Simulation summary

LaCoNi$_2$ (R$\bar{3}$m, rhombohedral)
functional: r²SCAN
volume: 17.6 Å³ per atom

YHfCo4 (F-43m)
functional: r²SCAN
log moment slope with log volume: 1.60
hydrostatic bulk modulus: 142 GPa

Li$_4$PdPtH$_4$ (P4/mmm, tetragonal)
functional: r²SCAN
volume: 9.8 Å³ per atom

Nd[B(OH)4](SO4)·2H2O (P21/m)
functional: r2SCAN+rVV10
electron effective mass: 0.55 electron masses